Computed values

Compound & Symmetry & Method & ΔEf [eV/atom] & expt. \\
\hline
Ni9Rh2O12 & C2/m & r²SCAN+U & -1.12 & - \\
Mn-Al compound MnAl₁₂ & Im3̄, No. 204 & r2SCAN meta-GGA & -0.07 & - \\
PbSb2O6-type SrSb₂O₆ & - & r2SCAN meta-GGA & -2.08 & - \\
bismuth gold telluride (BiAuTe) & P2₁3, No. 198 & r2SCAN meta-GGA & -0.08 & - \\
Ba3Te2O9 & P63/mmc & r2SCAN meta-GGA & -2.10 & - \\
Cu2O3 & R-3c & r²SCAN+U & -0.48 & - \\
strontium calcium yttrium fluoride (SrCaY₂F₁₀) & I4/mmm, No. 139 & r²SCAN+rVV10 & -4.38 & - \\
Cu4Mg3WO8 & R-3m & HSE06 hybrid DFT & -1.75 & - \\
BaTeO2F4 & P1 & r2SCAN meta-GGA & -2.50 & - \\
Cu2HgSnTeS3 & Cm & HSE06 hybrid DFT & -0.35 & - \\
Th-Pt-Sn compound Th₆Pt₄Sn₃ & I4/mcm, No. 140 & r2SCAN meta-GGA & -1.03 & - \\
InSe & R-3m & r²SCAN+rVV10 & -0.65 & InSe (phase not stated): formation enthalpy = -118 kJ/mol (powder, 298.15 K, uncertainty 13 kJ/mol, auxiliary data not documented, oxygen combustion calorimetry) \\
TaSc₆Te₇I₇ & P3̄, No. 147 & r²SCAN+D4 & -1.23 & - \\
barium lanthanum fluoride (BaLaF₅) & P6₃/mmc, No. 194 & r²SCAN+U & -4.32 & - \\
Ta₅Mg₃Si₄N₁₄ & P3m1, No. 156 & r2SCAN meta-GGA & -1.23 & - \\
Cs2RbGaO3 & C2/m & r2SCAN meta-GGA & -1.70 & - \\